Calculated properties

Si0.5Ge0.5(100)-2×1:H (one per dimer atom) + O (1.6 per nm²), recoil ejection of SiO2 from the surface, kick along the outward normal to the group SiO2 as a whole with ligands that it shared with its neighbours, which has 1 Si-Si, 1 Si-Ge and 2 O-Si bonds to the surface and whose Si lies 2.70 Å below the highest atom, 1.22 nm² cell at 0 K, one trajectory after a recoil of 13.35 eV, the departing fragment being the kicked atoms with any ligands that hung on them, less any that have broken away by r2SCAN molecular dynamics → peak retarding force on the leaving fragment 6.89 eV/Å, rise of the departing fragment at the maximum attractive force 0.69 angstrom
HF-modified (0.9 nm⁻²) reconstructed a-InGaZnO4 surface with OH, recoil ejection of GaF from the surface, simulated at 0 K in a 1.16 nm² cell, one trajectory: GaF (4 Ga-O bonds to the surface, Ga 1.70 Å below the highest atom) kicked as a whole along the outward normal with 13.96 eV, the departing fragment being the kicked atoms plus any ligands held on them, less any that have broken away by r2SCAN molecular dynamics (remark: a learned potential made the glass) → peak retarding force on the leaving fragment 5.33 eV/Å, rise of the departing fragment at the maximum attractive force 1.87 angstrom
HF-modified monoclinic HfO2(-111) (0.8 HF/nm², starting from the bare surface), recoil ejection of HfF from the surface, HfF (bridging ligands included) given a 16.88 eV kick normal to and out of the surface, 6 Hf-O and 1 F-Hf bonds to the surface, Hf lying 1.71 Å below the top atom, 1.31 nm² lateral cell, 0 K, one MD run, desorbing fragment = kicked atoms with retained ligands, minus any fragments that broke loose by r2SCAN molecular dynamics (remark: may be off, as the trajectory didn't conserve energy well) → peak retarding force on the leaving fragment 6.93 eV/Å, rise of the departing fragment at the maximum attractive force 0.91 angstrom